DFT results

With r2SCAN+rVV10, we obtain for the ligand transfer F* + Si(CH3)3(NMe2) → NMe2* + SiF(CH3)3, which hands NMe2 to a top Al atom (originally bonded to 3 O and 3 F) on fluorinated α-Al2O3(0001), with 15.3 F per nm² (1.37 nm² cell) a Bader charge of the reacting Al atom at the transition state of 2.60 e, a Bader charge of the reacting F atom at the transition state of -0.90 e, a Bader charge of the reacting Si atom at the transition state of 2.92 e and a Bader charge of the reacting N atom at the transition state of -1.47 e.
Calculations on the etch step *AlCl2 + Cl2(g) → *AlCl2-Cl + Cl (on 1 Al and 1 N) (Cl2 splitting its Cl-Cl bond; once the site has reacted with 2 Cl2) on clean AlN(10-10) slab (simulation cell with a 0.93 nm² cross-section parallel to the surface) with r2SCAN+rVV10 (remark: the saddle covers only a later part of the step) yield a Bader charge of the reacting Al atom at the transition state of 2.49 e and a Bader charge of the reacting N atom at the transition state of -1.61 e.